Computed values

RPBE//rev-vdW-DF2 predicts that SiH3Cl* dissociation to SiH2Cl* + H* on the Ni/Si termination of NiSi(111), EtCp-precovered at 1.9 nm⁻² (surface cell area 1.54 nm²) (remark: an adsorbed state may be short-lived; no saddle, as the path falls straight to the products; the reactant is unbound in this method, so this means little) has a barrier along the proposed path, relative to the adsorbed reactant of 0.01 eV.

r2SCAN meta-GGA predicts that an O atom (bonded to 2 Ga and 1 Zn; 3.11 Å from the defect) at an O vacancy (charge 0; the missing O was bonded to 1 Ga and 2 Zn; nearest metals Ga at 1.5 Å, Zn at 1.8 Å, Zn at 2.1 Å, Ga at 2.8 Å and Ga at 3.3 Å) in amorphous GaZnO_x (Ga/Zn = 1/1) (remark: not checked against measurements; a learned potential made the glass; with the core hole its sign may differ) has an initial-state O 1s binding energy relative to the average for oxygen in the defect-free film of -0.35 eV and an initial-state oxygen 1s core-electron binding energy minus that of the same atom without the defect of -0.01 eV.

HSE06 hybrid DFT predicts that Re on Ga's site in wurtzite GaN in P63mc (charge +3, spin 1/2, about Cs symmetry, nucleus: N with 1 Re at 1.86 Å and 3 Ga at 2.06 to 2.14 Å, 1.86 Å from the atom with the most spin) has an a_iso(¹⁴N) of -1.68 MHz, a dipolar hyperfine coupling T of ¹⁴N (A∥ = A_iso + 2T) of 2.83 MHz, a spin density integrated over the atom's Voronoi cell of 0.040 electrons and a local p-channel spin population (PAW-sphere projection) of 0.013 electrons.

harmonic transition-state theory on optB88-vdW//rev-vdW-DF2 predicts that the reaction Ru(Me-amd)2(CO)2* + O* → Ru(Me-amd)(CO)2* + CH3NC(CH3)(O)NCH3* on Ru(0001) (Me-amd: N,N'-dimethylacetamidinate) (remark: the same calculation in rev-vdW-DF2 missed its lab check on barriers; the saddle is only one stage's, and another may be higher; the barrier may be far too high, as the path may not begin at the reactant's lowest pose; DFT didn't follow the whole path) has a log10 of the site-normalized forward rate constant in s⁻¹ at unit coverages, 200 °C of -11.8, a log10 of the site-normalized forward rate constant in s⁻¹ at unit coverages, 300 °C of -7.5 and a log10 of the site-normalized forward rate constant in s⁻¹ at unit coverages, 400 °C of -4.5.

optB88-vdW//rev-vdW-DF2 gives MoF6* scission to MoF5* + F* on Si-terminated Mo3Si (110) precovered by 14.8 F nm⁻² (surface cell area 1.35 nm²) (remark: the same calculation in rev-vdW-DF2 missed its lab check on clean surfaces' barriers; the layer has a lower arrangement that the search missed; the saddle has no imaginary mode on a rigid slab; the surface itself rearranges; the layer rearranges into a higher form than its reference, and a lower one may exist; may include a further rebuilding of the surface; any barrier to entering the layer is left out) a transition-state energy referenced to the vapor-phase reactant of -0.34 eV.

rev-vdW-DF2 gives the band of the Si-Si stretch of SiH3 bonded to Si (mixed with the motion of the slab's own bonds; one mode per cell) at the reacting site after the step Si2H6(g) → Si2H5* + H* (at the two atoms of one dimer (bare Si and bare Si)) on clean Si0.25Ge0.75(001)-2×1 (cell area 2.5 nm²) (remark: the product may have lower forms) a harmonic frequency of 394 1/cm.

optB88-vdW//rev-vdW-DF2 gives the reaction Sc(N(CH3)2)3* → Sc(CH3NCH2)(N(CH3)2)2* + H* on Al/Sc-terminated Al3Sc(111) precovered with 5.4 C2H5 per nm² (surface cell area 2.03 nm²) (remark: the same calculation in rev-vdW-DF2 missed its lab check on clean surfaces' barriers; the barrier may be too high, as the path starts above the reactants' lowest state) an intrinsic activation energy of the surface step, from the adsorbed reactant of 1.24 eV and a transition-state energy referenced to the vapor-phase reactant of 0.04 eV.

rev-vdW-DF2 predicts that the reaction Mo(CH2CHCH2)Cp(CO)2* → Mo(CH2CHCH2)(CO)2* + (Cp)* on Mo(321) precovered with 1.8 (Cp) per nm² (surface cell area 1.67 nm²) (remark: this method missed its lab check on clean surfaces' barriers; an adsorbate's ring lies on the surface, and has nearly left its metal; it may split as it lands; the barrier may be far too high, as the path may not begin at the reactant's lowest pose; a lower path, on which other bonds change too, may exist; only an estimate, as no saddle converged) has an intrinsic activation energy of the surface step, from the adsorbed reactant of 4.81 eV.

B3LYP-D4/C-PCM with no outer waters gives [Rh(NH2OH)(H2O)5]3+ (solvent: water) (octahedral, singlet, ligand bound by 1 amine N, protonated at O on N; ligand, in any protonation state: hydroxylamine) a length of the bond between Rh and the amine N of the ligand of 2.021 Å, a shortest Rh–OH2 bond length of 2.043 Å and a d_max(Rh–OH2) of 2.088 Å.

r2SCAN on HSE06 geometries predicts that a complex of a scandium dopant on an aluminum site and a sulfur dopant on a nitrogen site in wurtzite aluminum nitride in P63mc, #186 (charge 0, spin 1/2, about Cs symmetry, nucleus: Sc with 4 N at 2.05 to 2.46 Å and 1 S at 2.39 Å, part of the defect and with the most spin) (remark: not checked against measurements) has a nuclear quadrupole coupling constant of ⁴⁵Sc of -21.7 MHz.

r2SCAN meta-GGA gives an In atom (bonded to 4 O; to 5 O without the defect; 2.48 Å from the defect) at an O vacancy (charge +2; the missing O was bonded to 3 In and 1 Ga; nearest metals In at 2.4 Å, In at 2.5 Å, Ga at 2.6 Å, In at 2.8 Å and Zn at 3.4 Å) in amorphous indium gallium zinc oxide with an atomic ratio of In:Ga:Zn = 5:1:6 (remark: such values missed their lab check, which had only other elements; a learned potential made the glass) a ¹¹⁵In C_Q of -214 MHz and a ηQ of 0.07.

rev-vdW-DF2 gives Ga on Sn's site in free-standing monolayer SnSe (puckered) (remark: one charge is never the lowest in HSE06 (negative U); such values missed their lab check) an ε(+/0) − Ev of 0.43 eV, an Ec − ε(+/0) of 0.58 eV, a Fermi-level position of the +1/0 charge-state transition, with the vacuum level as zero of -4.11 eV, an ε(0/-) − Ev of 0.27 eV, an Ec − ε(0/-) of 0.74 eV and a Fermi-level position of the 0/-1 charge-state transition, with the vacuum level as zero of -4.27 eV.

r2SCAN+rVV10//rev-vdW-DF2 predicts that CHNH2* dissociation into NH2* and CH* on the Al/Ru-terminated RuAl(110) surface (remark: not checked against measurements; the slab's lower magnetic state isn't used) has a reaction energy with each species adsorbed separately of -0.82 eV.

PBEsol on HSE06 geometries gives a cobalt dopant on a hafnium site in HZO in Pc, #7 (polar orthorhombic phase, Hf and Zr in alternate (001) planes, charge 0, spin 5/2, about C1 symmetry, nucleus: Zr with 7 O at 2.05 to 2.29 Å, 3.65 Å from the atom with the most spin) (remark: a lower, rearranged state exists) a spin density integrated over the atom's Voronoi cell of 0.012 electrons.

r2SCAN ΔSCF on HSE06 geometries gives an O atom (bonded to 1 H at 0.97 Å and 3 Al at 1.98 to 2.10 Å; bonded to the added H; 1.7 Å into the amorphous Al2O3 from the interface) at an O vacancy with added 2 H (charge +4; 0.1 Å into the amorphous InGaZn4O7 from the interface) in a stack of non-crystalline Al2O3 layer over a non-crystalline InGaZn4O7 underlayer (remark: atoms' shifts narrowly missed their lab check; one small model of the interface; includes a wider rearrangement of the stack; the passivant doesn't stay bonded at the defect) a ΔEB(O 1s) referenced to the average line position inside the a-Al2O3 layer without the defect of 2.82 eV.

r2SCAN meta-GGA gives an O atom (bonded to 1 Ga and 3 Zn; 3.63 Å from the defect) at an O vacancy (charge +2; the missing O was bonded to 1 Ga and 3 Zn; nearest metals Ga at 2.1 Å, Zn at 2.4 Å, Zn at 2.4 Å, Zn at 2.6 Å and Zn at 3.3 Å) in amorphous GaZnO_x (Ga/Zn = 1/2) (remark: not checked against measurements; a learned potential made the glass; includes a lasting rearrangement of the glass; without the cell's charged background, about 0.2 eV higher per unit of positive charge; with the core hole its sign may differ) an initial-state O 1s binding energy relative to the average for oxygen in the defect-free film of 0.21 eV and an initial-state oxygen 1s core-electron binding energy minus that of the same atom without the defect of 0.11 eV.